Computed values

formula	space group	functional	colour CIELAB (L*)	colour CIELAB (a*)	colour CIELAB (b*)	colour CIELAB (C*)
SrMgGaSn2 intermetallic	I-4m2	r2SCAN meta-GGA	79	-2	-1	2
PtAu intermetallic	R-3m	r2SCAN meta-GGA	84	-1	5	5
lanthanum palladium gallium germanide LaPdGaGe2	I-4m2	r2SCAN meta-GGA	80	-3	1	3
Ti2NiIrCu2Ga2	P-4m2	r2SCAN meta-GGA	76	1	5	5
CaFeAl3	Pm-3m	r2SCAN meta-GGA	73	-1	-4	4
aluminum chromium oxide AlCrO4	Cmmm	r²SCAN+U	49	27	-4	27
tantalum nickel phosphide TaNi4P2	P4_2/mnm	r2SCAN meta-GGA	74	1	4	4
scandium monoselenide	P-6m2	r2SCAN meta-GGA	63	-2	5	5
Y2Ni3ZnSn4 intermetallic	P-4m2	r2SCAN meta-GGA	74	1	2	2
Mg5Au6In intermetallic	Immm	r2SCAN meta-GGA	94	0.00	0.00	1
Y5NiRh4 intermetallic	P4/mmm	r2SCAN meta-GGA	71	8	9	12
barium palladium bismuth antimonide Ba2Pd6BiSb	C2/m	r²SCAN+rVV10	75	2	-1	2
Sc2CuGa2 intermetallic	C2/m	r2SCAN meta-GGA	74	2	5	5
yttrium palladium germanide Y2Pd5Ge2	P4/mmm	r2SCAN meta-GGA	82	4	8	9
HfMnFe4	F-43m	r2SCAN meta-GGA	82	0.00	5	5
LaRh6Ge3Sb	P-6m2	r2SCAN meta-GGA	77	0.00	2	2